First-principles data

crystal & case & theory & remark & core-level O 1s binding-energy shift (relative to its element's mean in the defect-free film) [eV] \\
\hline
amorphous InGaZnO$_4$ & O atom (of a hydroxyl; neighbours Ga at 2.11 Å (which has 5 O), Zn at 2.11 Å (6 O), In at 2.19 Å (5 O); H at 0.969 Å; 0.97 Å from the defect) at interstitial H (charge +1; as a hydroxyl; nearest metals Ga at 2.6 Å, In at 2.6 Å, Zn at 2.6 Å, Zn at 2.9 Å and Ga at 3.2 Å) & r2SCAN ΔSCF & a learned potential made the glass; includes a lasting rearrangement of the glass; without the cell's charged background, about 0.2 eV higher per unit of positive charge & 1.42 \\